monoclinic C6H4Ag2N4 (P2_1/c, monoclinic), mobile holes (h⁺) / HSE06 + spin-orbit coupling / peak τ-scaled power factor σS²/τ at 600 K: 17 ×10¹⁰ W/(m K² s) / peak τ-scaled power factor σS²/τ at 900 K: 23 ×10¹⁰ W/(m K² s)
orthorhombic SrP8N14 (Cmcm, orthorhombic), electron carriers / HSE06 + spin-orbit coupling / peak τ-scaled power factor σS²/τ at 900 K: 18 ×10¹⁰ W/(m K² s)